| Compound | Symmetry | Functional | Result |
|---|---|---|---|
| monoclinic SrNiF5 | P2_1/c | r2SCAN+U | shear modulus G 27.5 GPa; Young's modulus of elasticity 68.8 GPa; Poisson coefficient 0.25; density 4.50 g/cc; B 43.6 GPa; universal elastic anisotropy index 1.2 |
| monoclinic Mg3Pd4Al7 | C2/m | r²SCAN | volume-specific absorption cross-section σ_abs/V of a small sphere in H₂O (400–700 nm) 14 μm²/μm³; volume-specific absorption cross-section σ_abs/V of a small sphere in H₂O (700–1350 nm) 3.3 μm²/μm³ |
| monoclinic Tl2Ge2Se5 | C2/c | r2SCAN+rVV10 | electron DOS effective mass 2.6 m0; effective density of states at the conduction band edge at 300 K 1e+20 per cm³; ΔE to next CB 0.05 eV; mh 1.3 m0; hole density-of-states effective mass 1.9 m0; valence band effective density of states Nv at 300 K 6.6e+19 per cm³ |
| tetragonal TlAmMo2O8 | P4/nnc | HSE06 | computed band gap Eg 3.12 eV |
| Mn3Cr3Te2O16 | P1 | r2SCAN+U shifted to the HSE06 gap | principal index of refraction at λ = 589 nm with vibration direction 25° from c 2.38; RI at 589 nm (vibration direction 39° from a) 2.65; refractive index at 589 nm for light polarized at 24° to b 2.69 |
| monoclinic C7H5FeNO5 | P2_1/c | HSE06 | computed band gap Eg 1.51 eV |
| YCu3Ti4O12 | Im-3 | r2SCAN+U | heat of formation -2.67 eV atom⁻¹ |
| orthorhombic MnAlGe | Amm2 | r²SCAN | resistivity × MFP, worst axis 33.2 ×10⁻¹⁶ Ω m² |
| Zr3Ir2PdZnAl2 | Amm2 | r²SCAN | shear modulus G 58.8 GPa; Young's modulus of elasticity 158 GPa; Poisson coefficient 0.34; density 9.44 g/cc; B 162 GPa; universal elastic anisotropy index 1.7 |
| tetragonal GdB4 | P4/mbm | r²SCAN | wavelength of the dip in reflectivity 440 nm; reflectivity at the dip wavelength 29 % |
| InSn4Bi | C2/m | r²SCAN | resistivity × MFP, worst axis 14.8 ×10⁻¹⁶ Ω m² |
| cubic ZnMn2Se4 | Fd-3m | r²SCAN | unscreened free-carrier plasma energy ħω_p 2.35 eV; solar absorptance of an opaque sample 62 %; VLT (10 nm film) 64 %; avg. Im ε_inter for λ from 800 to 2500 nm 16 |
| HfZr14Ti | Amm2 | r²SCAN | unsigned quadrupole coupling constant (QCC) of Ti 3.61 MHz; maximum titanium nuclear quadrupole resonance (NQR) frequency 0.694 MHz |
| cubic LiMgPtAl | F-43m | r²SCAN | interband imaginary permittivity ε″ at 3 eV 2.6; interband imaginary permittivity ε″ at 5 eV 8.5 |
| tetragonal Zr3Ir2Zn | P4/mmm | r²SCAN | average QTAIM charge of Zr 1.54 e; average QTAIM charge of Ir -1.83 e; average QTAIM charge of Zn -0.96 e |
| monoclinic SrNb2O6 | C2/m | r²SCAN | unsigned quadrupole coupling constant (QCC) of Nb 27.6 MHz; maximum niobium nuclear quadrupole resonance (NQR) frequency 4.58 MHz |